First-principles data

TcC (P-6m2) by r2SCAN => heat of formation 0.1 eV/atom
beta-Ge2Mo (I4/mmm, #139) by r²SCAN+rVV10 => heat of formation -0.1 eV/atom
V5Ni6Sn6 (Cm) by r2SCAN => heat of formation -0.1 eV/atom
Ca6O8Ta (Fm-3m, #225) by r2SCAN => heat of formation -3.1 eV/atom
Zr5In4 (I4/mmm) by PBEsol => heat of formation -0.3 eV/atom
GeTeSe (I212121) by r²SCAN+rVV10 => heat of formation -0.1 eV/atom
EuZn7Ni8(CN)32 (I-42m) by HSEsol => heat of formation 0.2 eV/atom
orthorhombic AgGaS2 by r²SCAN+rVV10 => heat of formation -0.6 eV/atom; vs lab value: AgGaS2 (I-42d): formation enthalpy = -302.8 kJ/mol (298 K, EMF)
C6Ti5V4 (C2/m, #12), non-spin-polarized by r2SCAN => heat of formation -0.8 eV/atom
As20Ga19Tl (I-4, #82) by r²SCANh => heat of formation -0.5 eV/atom
MgN8NiW4 (P2/m, #10) by r2SCAN => heat of formation -0.4 eV/atom
NaSrCaNF2 (P3m1) by r2SCAN => heat of formation -2.4 eV/atom
CLa31Te23Y (P1, #1) by r²SCAN+rVV10 => heat of formation -1.5 eV/atom
BBe2N4P (I-42m, #121) by r2SCAN => heat of formation -1.1 eV/atom
Bi2O(SeO3)(SeO4) (C2/c) by HSE06+D3 => heat of formation -0.9 eV/atom
HNi8Si16 (Imm2, #44), non-spin-polarized by r2SCAN => heat of formation -0.3 eV/atom
AlF7Pd (P21/c, #14) by r²SCAN+rVV10 => heat of formation -2.5 eV/atom
BCu2Pt3 (P4332, #212) by r2SCAN => heat of formation -0.2 eV/atom
CaBePF (R-3m) by r2SCAN => heat of formation -2.1 eV/atom
BiIn2O3F3 (Pbcm) by r²SCAN+rVV10 => heat of formation -2.2 eV/atom
Bi3La6RhSe2 (C2/m, #12) by r2SCAN => heat of formation -1.5 eV/atom
Ce2HfN3 (P-3m1, #164) by r2SCAN => heat of formation -1.8 eV/atom
hexagonal Al2BaO4 (P63, #173) by r2SCAN => heat of formation -3.3 eV/atom; vs lab value: Al2BaO4 (hexagonal, P63): formation enthalpy = -2324.2 kJ/mol (298 K)
BGa2Li2NaO6 (Cmc21, #36) by r²SCAN+rVV10 => heat of formation -2.3 eV/atom